Calculated properties

[r2SCAN+rVV10] InxLa1−xTe (x = 0.5) (No. 225), random solid solution: enthalpy of mixing = -59.2 meV/atom, interaction parameter of mixing Ω_mix = -0.474 eV per shared site, crystal density = 5.87 g cm⁻³, deviation from Vegard's law, (V − V_Vegard)/V_Vegard = 13.7 %
[r2SCAN+rVV10] PtxHf1−xSe2 (x = 0.857) (No. 164), random solid solution: enthalpy of mixing = 30.6 meV/atom, interaction parameter of mixing Ω_mix = 0.751 eV per shared site, net spin magnetic moment per atom = 0.00 Bohr magnetons per atom, crystal density = 8.64 g cm⁻³, deviation from Vegard's law, (V − V_Vegard)/V_Vegard = 3.4 %
[r²SCAN] Cu2ZrIn0.25Al0.75 (Fm-3m), random alloy: enthalpy of mixing = 1.7 meV/atom, interaction parameter of mixing Ω_mix = 0.036 eV per shared site, crystal density = 7.27 g cm⁻³, deviation from Vegard's law, (V − V_Vegard)/V_Vegard = 0.1 %
[r2SCAN+rVV10] PtxMo1−xS2 (x = 0.857) (No. 164), random solid solution: enthalpy of mixing = 31.8 meV/atom, interaction parameter of mixing Ω_mix = 0.779 eV per shared site, net spin magnetic moment per atom = 0.06 Bohr magnetons per atom, crystal density = 7.13 g cm⁻³, deviation from Vegard's law, (V − V_Vegard)/V_Vegard = 2.2 %
[r²SCAN] PbxIr1−xO2 (x = 0.75) (No. 136), random solid solution: enthalpy of mixing = 24.5 meV/atom, interaction parameter of mixing Ω_mix = 0.392 eV per shared site, net spin magnetic moment per atom = 0.10 Bohr magnetons per atom, crystal density = 9.76 g cm⁻³, deviation from Vegard's law, (V − V_Vegard)/V_Vegard = 1.4 %
[r2SCAN+rVV10] Ge(Se1−xSx)2 (x = 0.375) (No. 122), random solid solution: enthalpy of mixing = 5.3 meV/atom, interaction parameter of mixing Ω_mix = 0.034 eV per shared site, crystal density = 4.21 g cm⁻³, deviation from Vegard's law, (V − V_Vegard)/V_Vegard = 0.5 %
[r2SCAN+rVV10] ZnSn0.5Ge0.5As2 (I-42d), random alloy: enthalpy of mixing = 6.9 meV/atom, interaction parameter of mixing Ω_mix = 0.110 eV per shared site, crystal density = 5.47 g cm⁻³, deviation from Vegard's law, (V − V_Vegard)/V_Vegard = 0.1 %
[r²SCAN] (InxLa1−x)2O3 (x = 0.375) (No. 206), random solid solution (remark: The cell didn't keep the structure that is given, since its atoms moved up to 0.9 Å from their sites, so its values are those of a distorted form): enthalpy of mixing = 79.3 meV/atom, interaction parameter of mixing Ω_mix = 0.845 eV per shared site, crystal density = 6.28 g cm⁻³, deviation from Vegard's law, (V − V_Vegard)/V_Vegard = 0.0 %
[r²SCAN] Gd2TiRuO7 (No. 227), random solid solution: enthalpy of mixing = 12.4 meV/atom, interaction parameter of mixing Ω_mix = 0.273 eV per shared site, crystal density = 7.18 g cm⁻³, deviation from Vegard's law, (V − V_Vegard)/V_Vegard = 0.1 %
[r²SCAN] AgInxAs1−xSe2 (x = 0.5) (No. 166), random solid solution: enthalpy of mixing = -16.9 meV/atom, interaction parameter of mixing Ω_mix = -0.270 eV per shared site, crystal density = 6.61 g cm⁻³, deviation from Vegard's law, (V − V_Vegard)/V_Vegard = 3.1 %
[r²SCAN] MoxNb1−xSi2 (x = 0.476) (No. 180), random solid solution: enthalpy of mixing = 9.5 meV/atom, interaction parameter of mixing Ω_mix = 0.114 eV per shared site, net spin magnetic moment per atom = 0.00 Bohr magnetons per atom, crystal density = 5.98 g cm⁻³, deviation from Vegard's law, (V − V_Vegard)/V_Vegard = -0.1 %
[r²SCAN] SrZrxSn1−xO3 (x = 0.875) (No. 140), random solid solution (remark: The cell didn't keep the structure that is given, since the atoms of one kind of site moved 0.36 Å together, so its values are those of a distorted form): enthalpy of mixing = -8.5 meV/atom, interaction parameter of mixing Ω_mix = -0.390 eV per shared site, crystal density = 5.52 g cm⁻³, deviation from Vegard's law, (V − V_Vegard)/V_Vegard = 0.1 %
[r²SCAN] GaxMo1−xP (x = 0.625) (No. 216), random solid solution (remark: The cell didn't keep the structure that is given, since its atoms lie 0.36 Å (rms) from their sites, so its values are those of a distorted form): enthalpy of mixing = 67.2 meV/atom, interaction parameter of mixing Ω_mix = 0.574 eV per shared site, crystal density = 4.64 g cm⁻³, deviation from Vegard's law, (V − V_Vegard)/V_Vegard = -2.1 %
[r²SCAN] HfxNp1−xN (x = 0.733) (No. 225), random solid solution: enthalpy of mixing = -4.0 meV/atom, interaction parameter of mixing Ω_mix = -0.041 eV per shared site, net spin magnetic moment per atom = 0.43 Bohr magnetons per atom, crystal density = 13.92 g cm⁻³, deviation from Vegard's law, (V − V_Vegard)/V_Vegard = -0.7 %
[r2SCAN+rVV10] InAs1−xSbx (x = 0.111) (No. 216), random solid solution: enthalpy of mixing = 7.0 meV/atom, interaction parameter of mixing Ω_mix = 0.142 eV per shared site, crystal density = 5.62 g cm⁻³, deviation from Vegard's law, (V − V_Vegard)/V_Vegard = 0.0 %
[r2SCAN+rVV10] CuxAg1−xInTe2 (x = 0.65) (No. 122), random solid solution: enthalpy of mixing = 3.9 meV/atom, interaction parameter of mixing Ω_mix = 0.069 eV per shared site, crystal density = 6.01 g cm⁻³, deviation from Vegard's law, (V − V_Vegard)/V_Vegard = 0.0 %
[r²SCAN] La(CuxRh1−x)2Si2 (x = 0.25) (No. 139), random solid solution: enthalpy of mixing = 34.9 meV/atom, interaction parameter of mixing Ω_mix = 0.465 eV per shared site, crystal density = 7.24 g cm⁻³, deviation from Vegard's law, (V − V_Vegard)/V_Vegard = 0.1 %
[r²SCAN] Al3CoC3 (R-3m), random alloy: enthalpy of mixing = 161.1 meV/atom, interaction parameter of mixing Ω_mix = 1.503 eV per shared site, net spin magnetic moment per atom = 0.13 Bohr magnetons per atom, crystal density = 3.75 g cm⁻³, deviation from Vegard's law, (V − V_Vegard)/V_Vegard = 2.7 %
[r²SCAN] Ag0.75Hf0.25 (P63/mmc), random alloy: enthalpy of mixing = 86.0 meV/atom, interaction parameter of mixing Ω_mix = 0.459 eV per shared site, crystal density = 11.38 g cm⁻³, deviation from Vegard's law, (V − V_Vegard)/V_Vegard = -1.0 %
[r²SCAN] Cu2Zn0.5Co0.5GeS4 (No. 121), random solid solution: enthalpy of mixing = 0.1 meV/atom, interaction parameter of mixing Ω_mix = 0.004 eV per shared site, net spin magnetic moment per atom = 0.00 Bohr magnetons per atom, crystal density = 4.42 g cm⁻³, deviation from Vegard's law, (V − V_Vegard)/V_Vegard = -0.1 %
[r²SCAN] Ba1.3Sr0.7CuO3 (Immm), random alloy: enthalpy of mixing = 15.9 meV/atom, interaction parameter of mixing Ω_mix = 0.209 eV per shared site, net spin magnetic moment per atom = 0.00 Bohr magnetons per atom, crystal density = 6.02 g cm⁻³, deviation from Vegard's law, (V − V_Vegard)/V_Vegard = 0.3 %
[r2SCAN+rVV10] Sn0.481Hf0.519Se2 (P-3m1), random alloy: enthalpy of mixing = 41.2 meV/atom, interaction parameter of mixing Ω_mix = 0.496 eV per shared site, crystal density = 6.54 g cm⁻³, deviation from Vegard's law, (V − V_Vegard)/V_Vegard = 1.1 %
[r²SCAN] Ti1.167V3.833Te4 (No. 87), random solid solution (remark: The cell didn't keep the structure that is given, since the atoms of one kind of site moved 0.19 Å together and it was strained by 4%, so its values are those of a distorted form): enthalpy of mixing = 25.7 meV/atom, interaction parameter of mixing Ω_mix = 0.259 eV per shared site, crystal density = 6.31 g cm⁻³, deviation from Vegard's law, (V − V_Vegard)/V_Vegard = 0.3 %
[r2SCAN+rVV10] InxAl1−xSb (x = 0.378) (No. 216), random solid solution: enthalpy of mixing = 6.1 meV/atom, interaction parameter of mixing Ω_mix = 0.052 eV per shared site, crystal density = 4.86 g cm⁻³, deviation from Vegard's law, (V − V_Vegard)/V_Vegard = -0.3 %